Calculated properties

crystal & symmetry & functional & ΔH$_{f}$ [eV atom⁻¹] \\
\hline
CaZnOS & P6$_{3}$mc, no. 186 & vdW-DF3-opt2 & -2.02 \\
infinite-layer LaNiO$_{2}$ & - & revPBE & -2.02 \\